DFT results

Within DFT (PBE), the orthorhombic HfZrN(100) surface [Pmn2₁] (6.6-Å-thick slab) is found to have a surface energy per unit area of 2.24 J/m2. Within DFT (PBEsol), a two-dimensional structure of SnGeS₂Se₂ (remark: doubtful) is found to have an E_vac − E_VBM of 6.10 eV.